First-principles data

WC gives NiSi2 (Fm-3m) (+1% biaxial strain in the (001) plane) a density of states within about 0.2 eV of the Fermi level of 0.297 states/eV per atom and a mean Fermi velocity of 6.588 10⁵ m/s.

DFT (PBEsol) gives Al2ScGaN4 (No. 160) a lowest optical phonon at the zone centre (negative if imaginary) of 130.9 cm⁻¹, a mean electronic relative permittivity of 7.285, a mean lattice thermal conductivity at 300 K of 10.67 W/(m K), a lattice thermal conductivity across the c axis at 300 K of 12.75 W/(m K), a mean lattice thermal conductivity at 300 K with a single isotope of each element of 10.71 W/(m K) and a long-wavelength refractive index (mean over directions) of 2.699.

HSE12s gives Sc2CSe (P63/mmc) (on the lattice of Y2CSe) a theoretical band gap of 0.55 eV.

hybrid DFT (HSE06) gives Cd2Si2P3As (No. 5) a volume of 21.9 Å³ per atom.

PET-OMAD-S (machine-learned potential) gives RhPS (P213) a longitudinal speed of sound in a polycrystal of 7.007 km/s, a transverse speed of sound in a polycrystal of 4.103 km/s and an elastic Debye temperature of 552.2 K.

DFT (r2SCAN) gives CdGeAsSb (No. 9) a density of 5.603 g/cm³, a mean distance to the nearest neighbour of 2.554 Å, a lattice constant a of 8.765 Å, a lattice constant b of 8.765 Å, a lattice constant c of 7.268 Å and a β of the conventional cell of 125.9 °.

DFT (r2SCAN) gives NaBiSn2O6 (No. 44) a hole mass (harmonic mean over directions) of 2.196 m_e.

DFT (r2SCAN) predicts that ZrTa7 (P4/mmm) has a lowest optical phonon at the zone centre (negative if imaginary) of 67.80 cm⁻¹.

r²SCAN+rVV10 predicts that Fe3AlNi2 (P3m1) has a formation energy of 0.00 eV per atom.

DFT (PBEsol) gives Mg5ZnO6 (No. 38) a volume of 11.1 Å³ per atom.

TM predicts that ordered Cu2Te0.5Se2.5 (No. 87) has a theoretical band gap of 0.00 eV.

AM05 gives CdHg2S3 (Cmc21) a mean electron effective mass of 0.05 electron masses.

DFT (r2SCAN) gives Nb3VSn2 (Amm2) a formation energy of -0.14 eV per atom.

optB88-vdW predicts that Fr2BaSrF6 (Fm-3m) (-1% biaxial strain in the (111) plane) has a theoretical band gap of 5.51 eV.

DFT (PBEsol) gives Al5As3Sb2 (Imm2) a hole mass (harmonic mean over directions) of 0.309 m_e, a shear modulus (Hill average) of 34.60 GPa, a Young's modulus (Hill average) of 87.82 GPa, a Poisson's ratio (Hill average) of 0.269 and a Vickers hardness (empirical estimate) of 5.225 GPa.

rev-vdW-DF2 gives PtSnTe3S (No. 156) a volume of 26.7 Å³ per atom.